Computed values

## Au4Mg7Pt23 (Cmmm), temperature: 1200
PET-MAD, by classical dynamics results
average coefficient of linear thermal expansion between 300 K and 1200 K from MD simulations using a universal machine-learning potential: 15.4 ppm/K